First-principles data

orthorhombic PbSn2HgSe4 in Imma, Imma order with 62% unlike pairs by TM (remark: doubtful) -> density of states N(E) averaged over approximately EF ± 0.4 eV 0.262 states/eV per atom
orthorhombic Au3AgBi2In2 in Pmmm by HSE06 -> density of states N(E) averaged over approximately EF ± 0.4 eV 0.337 states/eV per atom
monoclinic FeSe2I in C2/m by r²SCAN -> density of states N(E) averaged over approximately EF ± 0.4 eV 0.612 states/eV per atom, maximum spin magnetic moment on a single atom 1.710 Bohr magnetons
orthorhombic Al2CrTeO8 in Cmmm by GGA-PBEsol -> density of states N(E) averaged over approximately EF ± 0.4 eV 0.176 states/eV per atom, spin polarization around the Fermi energy 92.44 %, maximum spin magnetic moment on a single atom 1.976 Bohr magnetons
rhombohedral InGa6N4As3 in R3m by HSE06 -> density of states N(E) averaged over approximately EF ± 0.4 eV 0.070 states/eV per atom
Ni9BiSb2O3 in P-3m1 by BEEF-vdW -> density of states N(E) averaged over approximately EF ± 0.4 eV 0.730 states/eV per atom
Mo3VS8 in P63/mmc by r2SCAN+rVV10 -> density of states N(E) averaged over approximately EF ± 0.4 eV 0.329 states/eV per atom, energy per atom referenced to the Pmm2 atomic arrangement 2.419 meV/atom
hexagonal V5Ge3 in P63/mcm, +1% uniaxial strain along [1-100] by GGA-PBEsol -> density of states N(E) averaged over approximately EF ± 0.4 eV 0.971 states/eV per atom, spin polarization around the Fermi energy 1.81 %, maximum spin magnetic moment on a single atom 0.437 Bohr magnetons, strain-induced change in total energy 0.193 meV/atom, stress along the uniaxial loading direction (positive for tension) 1.107 GPa
tetragonal Sr3MnFeO7 in I4mm by HSE12s -> density of states N(E) averaged over approximately EF ± 0.4 eV 0.069 states/eV per atom, spin polarization around the Fermi energy 100 %, maximum spin magnetic moment on a single atom 3.813 Bohr magnetons
trigonal V2Ti4C3N3 in P3m1 by r2SCAN+rVV10 -> density of states N(E) averaged over approximately EF ± 0.4 eV 0.508 states/eV per atom, spin polarization around the Fermi energy 23.97 %, maximum spin magnetic moment on a single atom 0.614 Bohr magnetons
tetragonal HfZr2Hg3 in I4/mmm, on the lattice of HfZr2Zn3 by r²SCAN (remark: doubtful: the average over energy may be far from the value at the Fermi level itself, and can even change the other way) -> density of states N(E) averaged over approximately EF ± 0.4 eV 0.539 states/eV per atom
tetragonal ScNi2Si3 in I4/mmm, +3% uniaxial strain along [100] by HSE06 -> density of states N(E) averaged over approximately EF ± 0.4 eV 0.358 states/eV per atom
cubic Al3S4 in Fd-3m by r2SCAN+D4 -> density of states N(E) averaged over approximately EF ± 0.4 eV 0.227 states/eV per atom, total energy with respect to the C2/m structure -40.60 meV/atom
tetragonal MoNi9As2 in P4/mmm by MN12-L -> density of states N(E) averaged over approximately EF ± 0.4 eV 0.973 states/eV per atom
monoclinic HfTaTeSSe2 in C2/m, +1.6% biaxial strain in the (010) plane by LDA -> density of states N(E) averaged over approximately EF ± 0.4 eV 0.419 states/eV per atom
monoclinic Ta2IrNi8 in C2/m by optPBE-vdW -> density of states N(E) averaged over approximately EF ± 0.4 eV 0.999 states/eV per atom